Simulation summary

| Formula | Symmetry | Theory | Orientationally averaged effective hole mass (harmonic average) [m₀] |
|---|---|---|---|
| rhombohedral Al1 Bi1 O6 Sc2 | R3, no. 146 | MS2 | 4.917 |